Simulation summary

| Formula | Case | Method | Remark | Result |
|---|---|---|---|---|
| decomposition of Si$_{2}$H$_{6}$* to SiH$_{3}$SiH$_{2}$* + H* over silicon-terminated Mo$_{3}$Si(110) with preadsorbed iodine (5.9 atoms/nm²) | simulation cell of 1.35 nm² in the surface plane | harmonic transition-state theory on RPBE//rev-vdW-DF2 | getting through the layer probably has a higher barrier | log10 of the reverse reaction rate per site in s⁻¹ at unit coverages and 300 °C 10.7; log10 γ (reaction probability per gas-phase collision with the surface, no blocking by the layer, 300 °C) -15.7 |
| wurtzite AlN | vacancy–Hf defect pair (VN–HfAl), lowest-energy configuration for each charge state | r²SCAN | not checked against measurements | lowest principal value of the force dipole tensor at defect charge q = 0 (positive when it dilates the crystal) 3.9 eV; middle principal value of the elastic dipole tensor P$_{ij}$ at q = 0 (positive = expands the crystal) 7.2 eV; elastic dipole tensor, max. principal value (q = 0, > 0 for expansion) 11.6 eV |